First-principles data

When a Cu2O5Sr2(0 1 0) slab (space group Pbam, #55) (outermost layer a half-occupied layer of O, subsurface O and Cu) is calculated with r2SCAN, the E_vac − EF is 5.94 eV.
When the (111) surface of Th6Mn23-type Zr6Fe23 (space group Fm-3m) (ending in 3 Fe over 3 Zr) is calculated with r2SCAN, the E_vac − EF is 3.85 eV.
When a NbPd2(1 1 0) slab (space group Immm, #71) (outermost layer NbPd2, subsurface NbPd2) is calculated with r2SCAN, the E_vac − EF is 4.68 eV.
When a B4Ca(0 0 1) slab (space group P4/mbm, #127) (outermost layer B, subsurface 6 B) is calculated with r2SCAN, the E_vac − EF is 4.79 eV.
We ran r2SCAN on a Ge2Ti(10-10) slab (space group P6_222, #180) (outermost layer 2 Ge, subsurface Ge) and found that its E_vac − EF is 4.39 eV.
We ran r2SCAN on a Ca4H12Rh3(1 0 0) slab (space group Im-3m, #229) (outermost layer a half-occupied layer of Ca4H2, subsurface H) and found that its E_vac − EF is 1.65 eV.
When an AsTa3(0 0 1) slab (space group C2/c, #15) (outermost layer Ta, subsurface Ta and Ta) is calculated with r2SCAN, the E_vac − EF is 3.65 eV.
We ran r2SCAN on an AsCo6MgP3(0 1 1) slab (space group Amm2, #38) (outermost layer a half-occupied layer of AsP, subsurface Co) and found that its E_vac − EF is 4.55 eV.